First-principles data

When CaO (100) [Fm-3m] on a Ga2AsP (001) [P-4m2] [zincblende (100)] substrate is calculated with r2SCAN+rVV10, the work per unit area to separate the interface into two free surfaces is 0.907 J/m², the minimum interfacial distance is 1.94 angstrom and the interface dipole Δ is -2.78 eV.

We ran r2SCAN+rVV10 with HSE06 band edges on GeO2 (100) [P42/mnm] with a CuPN2 (101) [I-42d] overlayer and found that its hole barrier from the film into the substrate is 1.94 eV and its electron barrier from the substrate into the film is 1.48 eV.

When the Ir (100)/monolayer WS2 junction is calculated with r2SCAN+rVV10 with HSE06 band edges (remark: this method failed a lab check: a barrier's change between two contacts, against spectra), the barrier height Φ_Bn is 0.935 eV and the barrier height Φ_Bp is 1.13 eV.

When Co2FeGa (111) [Fm-3m] on a KSmS2 (0001) [R-3m] substrate is calculated with r2SCAN+rVV10 (remark: this method failed a lab check: work of separation), the work per unit area to separate the interface into two free surfaces is 0.441 J/m².

When SmRh (110) [Pm-3m] on a Cu (100) [Fm-3m] substrate, lattice match 3 is calculated with r2SCAN+rVV10, the work per unit area to separate the interface into two free surfaces is 2.86 J/m², the minimum interfacial distance is 2.59 angstrom and the contact potential across the interface is -1.06 eV.

We ran r2SCAN with HSE06 band edges on the TiSi–ZnTe (001) interface (remark: this method failed a lab check: a barrier's change between two contacts on one III–V crystal; this method failed a lab check: a barrier's change between two nitrides or other such compounds on Si or Ge) and found that its barrier height Φ_Bn is 1.12 eV and its barrier height Φ_Bp is 0.838 eV.

When Cmcm YGe3(021) on F-43m SiGe(110) is calculated with r2SCAN+rVV10, the minimum interfacial distance is 2.36 angstrom and the interface dipole Δ is -0.0333 eV.

When P4/mmm NbRu(101) on Pbcn W2C(101) is calculated with r2SCAN+rVV10, the work per unit area to separate the interface into two free surfaces is 4.81 J/m², the minimum interfacial distance is 2.10 angstrom and the contact potential across the interface is -0.0725 eV.

When Nb (110) [Im-3m] on a BaMgF4 (010) [Cmc21] substrate is calculated with r2SCAN+rVV10, the minimum interfacial distance is 2.25 angstrom and the interface dipole Δ is 1.95 eV.

We ran r2SCAN+rVV10 on Al (111) [Fm-3m] on a KInTe2 (100) [I4/mcm] substrate and found that its minimum interfacial distance is 2.77 angstrom and its interface dipole Δ is -0.0835 eV.

We ran r2SCAN+rVV10 on Nb (110) [Im-3m] on a HfW2 (111) [Fd-3m] substrate, lattice match 3 and found that its work per unit area to separate the interface into two free surfaces is 5.79 J/m², its minimum interfacial distance is 2.60 angstrom and its contact potential across the interface is -0.373 eV.

We ran r2SCAN with HSE06 band edges on the Ti–BeTe (001) interface (remark: this method failed a lab check: a barrier's change between two contacts on one III–V crystal; this method failed a lab check: a barrier's change between two nitrides or other such compounds on Si or Ge) and found that its barrier height Φ_Bn is 1.61 eV and its barrier height Φ_Bp is 0.797 eV.

We ran r2SCAN+rVV10 on ZnPtF6 (01-12) [R-3] on a Sr3P2O8 (0001) [R-3m] substrate and found that its work per unit area to separate the interface into two free surfaces is 0.399 J/m², its minimum interfacial distance is 2.57 angstrom and its interface dipole Δ is 2.05 eV.

When W(110) on NaF(001) (rock salt structure) is calculated with r2SCAN+rVV10, the interface distance d_int is 2.40 angstrom.

We ran r2SCAN+rVV10 on Pb(001) on BeO(10−10) (wurtzite structure) (remark: this method failed a lab check: a work of adhesion's change between two substrates) and found that its reversible work per unit area to separate the interface into two free surfaces is 0.350 J/m², its W_adh (upper limit 2 × metal surface energy) is 0.351 J/m² and its contact angle is 104 degrees.

We ran r2SCAN+rVV10 on Pt (111) [Fm-3m] on an Ag2BaSnSe4 (010) [I222] substrate and found that its minimum interfacial distance is 2.40 angstrom and its interface dipole Δ is 0.804 eV.